Computed values

[TPSS] HfO2, (100) film, about 7 Å thick: E_vac − E_CBM = 1.88 eV